{"formula": "BeSi3 on amorphous HfO2", "xc": "r2SCAN", "remark": "a learned potential made the glass; this method failed a lab check: effective work function on HfO₂", "effective work function [eV]": 3.586}